- amorphous Ga-Zn oxide (Ga:Zn = 2:1), Ga atom (bonded to 4 O; 3.51 Å from the defect) at an O vacancy (charge 0; the missing O was bonded to 3 Ga; nearest metals Ga at 1.5 Å, Ga at 1.9 Å, Ga at 2.2 Å, Ga at 3.1 Å and Zn at 3.4 Å): DFT (r2SCAN) (remark: not checked against measurements; a learned potential made the glass; includes a lasting rearrangement of the glass; with the core hole its sign may differ) initial-state Ga 1s binding-energy shift (relative to its element's mean in the defect-free film) 0.43 eV, initial-state Ga 1s binding-energy shift (relative to the same atom without the defect) 0.14 eV
- amorphous indium gallium oxide with an atomic In:Ga ratio of 1:5, Ga atom (bonded to 4 O; 3.69 Å from the defect) at an O vacancy (charge 0; the missing O was bonded to 3 Ga; nearest metals Ga at 1.5 Å, Ga at 1.6 Å, Ga at 2.3 Å, In at 3.5 Å and Ga at 3.7 Å): DFT (r2SCAN) (remark: not checked against measurements; a learned potential made the glass; with the core hole its sign may differ) initial-state Ga 1s binding-energy shift (relative to its element's mean in the defect-free film) 0.41 eV, initial-state Ga 1s binding-energy shift (relative to the same atom without the defect) 0.01 eV
- amorphous indium gallium zinc oxide with an atomic ratio of In:Ga:Zn = 1:4:1, Ga atom (bonded to 4 O; 3.75 Å from the defect) at interstitial H (charge +1; as a hydroxyl; nearest metals Ga at 2.4 Å, Zn at 2.5 Å, In at 2.6 Å, In at 2.8 Å and Zn at 3.4 Å): DFT (r2SCAN) (remark: not checked against measurements; a learned potential made the glass; without the cell's charged background, about 0.2 eV higher per unit of positive charge; with the core hole its sign may differ) initial-state Ga 1s binding-energy shift (relative to its element's mean in the defect-free film) 0.05 eV, initial-state Ga 1s binding-energy shift (relative to the same atom without the defect) 0.09 eV
- amorphous indium gallium oxide with an atomic In:Ga ratio of 1:1, Ga atom (bonded to 4 O; 3.88 Å from the defect) at an O vacancy (charge +2; the missing O was bonded to 2 In and 1 Ga; nearest metals In at 2.3 Å, In at 2.4 Å, Ga at 3.3 Å, In at 3.4 Å and In at 3.6 Å): DFT (r2SCAN) (remark: not checked against measurements; a learned potential made the glass; without the cell's charged background, about 0.2 eV higher per unit of positive charge; with the core hole its sign may differ) initial-state Ga 1s binding-energy shift (relative to its element's mean in the defect-free film) 0.22 eV, initial-state Ga 1s binding-energy shift (relative to the same atom without the defect) 0.04 eV
- amorphous gallium zinc oxide with an atomic Ga:Zn ratio of 5:1, Ga atom (bonded to 4 O; 3.90 Å from the defect) at an O vacancy holding one H (charge -1; as H on metal; the missing O was bonded to 3 Ga; nearest metals Ga at 1.5 Å, Ga at 1.5 Å, Ga at 1.8 Å, Ga at 3.3 Å and Ga at 3.5 Å): DFT (r2SCAN) (remark: not checked against measurements; a learned potential made the glass; metals trap two of the electrons; without the cell's charged background, about 0.2 eV higher per unit of positive charge; with the core hole its sign may differ) initial-state Ga 1s binding-energy shift (relative to its element's mean in the defect-free film) 0.20 eV, initial-state Ga 1s binding-energy shift (relative to the same atom without the defect) -0.02 eV
- amorphous In-Ga-Zn oxide (In:Ga:Zn = 2:3:1), Ga atom (bonded to 4 O; 2.54 Å from the defect) at interstitial H (charge +1; as a hydroxyl; nearest metals Ga at 2.5 Å, In at 2.6 Å, Ga at 2.7 Å, In at 2.9 Å and Ga at 2.9 Å): DFT (r2SCAN) (remark: not checked against measurements; a learned potential made the glass; without the cell's charged background, about 0.2 eV higher per unit of positive charge; with the core hole its sign may differ) initial-state Ga 1s binding-energy shift (relative to its element's mean in the defect-free film) 0.13 eV, initial-state Ga 1s binding-energy shift (relative to the same atom without the defect) -0.05 eV
- amorphous Ga2O3, Ga atom (bonded to 4 O; 3.27 Å from the defect) at an O vacancy (charge 0; the missing O was bonded to 3 Ga; nearest metals Ga at 1.4 Å, Ga at 1.5 Å, Ga at 2.3 Å, Ga at 3.3 Å and Ga at 3.3 Å): DFT (r2SCAN) (remark: not checked against measurements; a learned potential made the glass; with the core hole its sign may differ) initial-state Ga 1s binding-energy shift (relative to its element's mean in the defect-free film) 0.02 eV, initial-state Ga 1s binding-energy shift (relative to the same atom without the defect) -0.02 eV
- amorphous indium gallium zinc oxide with an atomic ratio of In:Ga:Zn = 1:3:2, Ga atom (bonded to 4 O; 3.98 Å from the defect) at interstitial H (charge -1; as a hydroxyl; nearest metals Zn at 2.7 Å, Ga at 2.7 Å, Ga at 2.9 Å, In at 2.9 Å and Ga at 3.2 Å): DFT (r2SCAN) (remark: not checked against measurements; a learned potential made the glass; metals trap two of the electrons, and in HSE06 such forms are almost never as stable as charge +1; without the cell's charged background, about 0.2 eV higher per unit of positive charge; with the core hole its sign may differ) initial-state Ga 1s binding-energy shift (relative to its element's mean in the defect-free film) 0.26 eV, initial-state Ga 1s binding-energy shift (relative to the same atom without the defect) -0.06 eV
- amorphous indium gallium zinc oxide with an atomic ratio of In:Ga:Zn = 3:1:1, Ga atom (bonded to 5 O; to 6 O without the defect; 2.21 Å from the defect) at an O vacancy holding one H (charge +1; as H on metal; the missing O was bonded to 1 In and 2 Ga; nearest metals Ga at 1.9 Å, Ga at 2.2 Å, In at 2.8 Å, In at 3.4 Å and In at 3.5 Å): DFT (r2SCAN) (remark: not checked against measurements; a learned potential made the glass; without the cell's charged background, about 0.2 eV higher per unit of positive charge; with the core hole its sign may differ) initial-state Ga 1s binding-energy shift (relative to its element's mean in the defect-free film) 0.07 eV, initial-state Ga 1s binding-energy shift (relative to the same atom without the defect) 0.39 eV
- amorphous indium gallium zinc oxide with an atomic ratio of In:Ga:Zn = 1:3:6, Ga atom (bonded to 4 O; 3.25 Å from the defect) at an O vacancy holding one H (charge +1; as H on metal; the missing O was bonded to 1 Ga and 3 Zn; nearest metals Ga at 1.8 Å, Zn at 2.0 Å, Zn at 2.3 Å, Zn at 2.8 Å and Ga at 3.4 Å): DFT (r2SCAN) (remark: not checked against measurements; a learned potential made the glass; without the cell's charged background, about 0.2 eV higher per unit of positive charge; with the core hole its sign may differ) initial-state Ga 1s binding-energy shift (relative to its element's mean in the defect-free film) -0.09 eV, initial-state Ga 1s binding-energy shift (relative to the same atom without the defect) -0.10 eV
- amorphous indium gallium zinc oxide with an atomic ratio of In:Ga:Zn = 5:1:3, Ga atom (bonded to 4 O; 3.33 Å from the defect) at interstitial H (charge -1; as H on metal; nearest metals Zn at 1.7 Å, In at 1.9 Å, Zn at 2.6 Å, In at 3.2 Å and In at 3.3 Å): DFT (r2SCAN) (remark: not checked against measurements; a learned potential made the glass; usually not the lowest form at this charge; includes a lasting rearrangement of the glass; without the cell's charged background, about 0.2 eV higher per unit of positive charge; with the core hole its sign may differ) initial-state Ga 1s binding-energy shift (relative to its element's mean in the defect-free film) -0.30 eV, initial-state Ga 1s binding-energy shift (relative to the same atom without the defect) -0.12 eV
- amorphous gallium zinc oxide with an atomic Ga:Zn ratio of 1:2, Ga atom (bonded to 4 O; 3.62 Å from the defect) at an O vacancy holding two H (charge 0; as two H on metals; the missing O was bonded to 1 Ga and 3 Zn; nearest metals Ga at 1.8 Å, Zn at 2.1 Å, Zn at 2.2 Å, Zn at 3.1 Å and Zn at 3.2 Å): DFT (r2SCAN) (remark: not checked against measurements; a learned potential made the glass; includes a lasting rearrangement of the glass; with the core hole its sign may differ) initial-state Ga 1s binding-energy shift (relative to its element's mean in the defect-free film) 0.15 eV, initial-state Ga 1s binding-energy shift (relative to the same atom without the defect) 0.16 eV
- amorphous InGaZnO4 of low density (5.53 g/cm³), Ga atom (bonded to 4 O; 3.93 Å from the defect) at an O vacancy with one H 2.7 Å away (charge -1; as H on metal; the missing O was bonded to 2 In and 1 Zn; the metals nearest to the vacant site are Zn at 1.7 Å, In at 1.7 Å, In at 2.3 Å, Zn at 3.2 Å and In at 3.3 Å): DFT (r2SCAN) (remark: not checked against measurements; a learned potential made the glass; metals trap two of the electrons, and in HSE06 such forms are almost never as stable as charge +1; without the cell's charged background, about 0.2 eV higher per unit of positive charge; with the core hole its sign may differ) initial-state Ga 1s binding-energy shift (relative to its element's mean in the defect-free film) 0.16 eV, initial-state Ga 1s binding-energy shift (relative to the same atom without the defect) -0.18 eV
- amorphous indium gallium oxide with an atomic In:Ga ratio of 2:1, Ga atom (bonded to 5 O; 3.99 Å from the defect) at interstitial H (charge +1; as a hydroxyl; nearest metals In at 2.6 Å, In at 2.6 Å, In at 2.8 Å, Ga at 2.8 Å and Ga at 3.0 Å): DFT (r2SCAN) (remark: not checked against measurements; a learned potential made the glass; without the cell's charged background, about 0.2 eV higher per unit of positive charge; with the core hole its sign may differ) initial-state Ga 1s binding-energy shift (relative to its element's mean in the defect-free film) -0.11 eV, initial-state Ga 1s binding-energy shift (relative to the same atom without the defect) 0.11 eV
- amorphous indium gallium zinc oxide with an atomic ratio of In:Ga:Zn = 5:1:6, Ga atom (bonded to 3 O; to 4 O without the defect; 1.53 Å from the defect) at an O vacancy holding one H (charge -1; as H on metal; the missing O was bonded to 1 In, 1 Ga and 2 Zn; nearest metals Ga at 1.5 Å, Zn at 1.9 Å, In at 2.0 Å, Zn at 2.7 Å and Zn at 2.8 Å): DFT (r2SCAN) (remark: not checked against measurements; a learned potential made the glass; it may ionize in a larger cell; metals trap two of the electrons, and in HSE06 such forms are almost never as stable as charge +1; without the cell's charged background, about 0.2 eV higher per unit of positive charge; with the core hole its sign may differ) initial-state Ga 1s binding-energy shift (relative to its element's mean in the defect-free film) 0.14 eV, initial-state Ga 1s binding-energy shift (relative to the same atom without the defect) 0.31 eV
- amorphous gallium zinc oxide with an atomic Ga:Zn ratio of 1:1, Ga atom (bonded to 5 O; 3.29 Å from the defect) at an O vacancy (charge +2; the missing O was bonded to 4 Zn; nearest metals Zn at 1.8 Å, Zn at 2.1 Å, Zn at 2.4 Å, Zn at 2.5 Å and Ga at 3.0 Å): DFT (r2SCAN) (remark: not checked against measurements; a learned potential made the glass; without the cell's charged background, about 0.2 eV higher per unit of positive charge; with the core hole its sign may differ) initial-state Ga 1s binding-energy shift (relative to its element's mean in the defect-free film) 0.24 eV, initial-state Ga 1s binding-energy shift (relative to the same atom without the defect) 0.14 eV
- amorphous In-Ga-Zn oxide (In:Ga:Zn = 3:2:1), Ga atom (bonded to 5 O; to 4 O without the defect; 2.33 Å from the defect) at interstitial H (charge -1; as a hydroxyl; nearest metals Ga at 2.3 Å, Ga at 2.5 Å, In at 2.6 Å, In at 3.1 Å and In at 3.2 Å): DFT (r2SCAN) (remark: not checked against measurements; a learned potential made the glass; metals trap two of the electrons, and in HSE06 such forms are almost never as stable as charge +1; includes a lasting rearrangement of the glass; without the cell's charged background, about 0.2 eV higher per unit of positive charge; with the core hole its sign may differ) initial-state Ga 1s binding-energy shift (relative to its element's mean in the defect-free film) -0.31 eV, initial-state Ga 1s binding-energy shift (relative to the same atom without the defect) -0.47 eV
- amorphous In-Ga oxide (In:Ga = 1:2), Ga atom (bonded to 5 O; 2.54 Å from the defect) at an O vacancy (charge +2; the missing O was bonded to 2 In and 1 Ga; nearest metals Ga at 2.2 Å, In at 2.5 Å, Ga at 2.5 Å, In at 2.9 Å and In at 3.5 Å): DFT (r2SCAN) (remark: not checked against measurements; a learned potential made the glass; without the cell's charged background, about 0.2 eV higher per unit of positive charge; with the core hole its sign may differ) initial-state Ga 1s binding-energy shift (relative to its element's mean in the defect-free film) -0.30 eV, initial-state Ga 1s binding-energy shift (relative to the same atom without the defect) -0.09 eV
- amorphous In-Ga-Zn oxide (In:Ga:Zn = 1:2:1), Ga atom (neighbours O at 1.75, 1.79 and 1.83 Å; nearest metal Zn at 2.59 Å; 2.38 Å from the defect) at an O vacancy (charge +2; the missing O was bonded to 2 In and 1 Ga; nearest metals Ga at 2.4 Å, In at 2.4 Å, In at 2.4 Å, Zn at 3.0 Å and In at 3.6 Å): DFT (r2SCAN) (remark: not checked against measurements; a learned potential made the glass; without the cell's charged background, about 0.2 eV higher per unit of positive charge; with the core hole its sign may differ) initial-state Ga 1s binding-energy shift (relative to its element's mean in the defect-free film) 1.18 eV, initial-state Ga 1s binding-energy shift (relative to the same atom without the defect) 1.28 eV
- amorphous In-Ga-Zn oxide (In:Ga:Zn = 2:1:1), Ga atom (bonded to 4 O; to 5 O without the defect; 2.30 Å from the defect) at an O vacancy (charge +2; the missing O was bonded to 1 In, 2 Ga and 1 Zn; nearest metals In at 1.9 Å, Ga at 2.2 Å, Zn at 2.2 Å, Ga at 2.3 Å and Zn at 2.9 Å): DFT (r2SCAN) (remark: not checked against measurements; a learned potential made the glass; without the cell's charged background, about 0.2 eV higher per unit of positive charge; with the core hole its sign may differ) initial-state Ga 1s binding-energy shift (relative to its element's mean in the defect-free film) 0.27 eV, initial-state Ga 1s binding-energy shift (relative to the same atom without the defect) 0.18 eV
- amorphous indium gallium zinc oxide with an atomic ratio of In:Ga:Zn = 2:1:3, Ga atom (bonded to 5 O; 2.67 Å from the defect) at interstitial H (charge -1; as a hydroxyl; nearest metals Zn at 2.5 Å, Ga at 2.7 Å, Zn at 2.7 Å, In at 2.9 Å and In at 2.9 Å): DFT (r2SCAN) (remark: not checked against measurements; a learned potential made the glass; it may ionize in a larger cell; metals trap two of the electrons, and in HSE06 such forms are almost never as stable as charge +1; includes a lasting rearrangement of the glass; without the cell's charged background, about 0.2 eV higher per unit of positive charge; with the core hole its sign may differ) initial-state Ga 1s binding-energy shift (relative to its element's mean in the defect-free film) 0.05 eV, initial-state Ga 1s binding-energy shift (relative to the same atom without the defect) -0.13 eV
- amorphous indium gallium zinc oxide with an atomic ratio of In:Ga:Zn = 4:1:1, Ga atom (bonded to 5 O; 3.15 Å from the defect) at an O vacancy with one H 2.9 Å away (charge -1; as H on metal; the missing O was bonded to 3 In and 1 Zn; the metals nearest to the vacant site are In at 1.9 Å, In at 2.1 Å, Zn at 2.2 Å, In at 2.2 Å and In at 3.6 Å): DFT (r2SCAN) (remark: not checked against measurements; a learned potential made the glass; it may ionize in a larger cell; metals trap two of the electrons, and in HSE06 such forms are almost never as stable as charge +1; without the cell's charged background, about 0.2 eV higher per unit of positive charge; with the core hole its sign may differ) initial-state Ga 1s binding-energy shift (relative to its element's mean in the defect-free film) 0.22 eV, initial-state Ga 1s binding-energy shift (relative to the same atom without the defect) 0.03 eV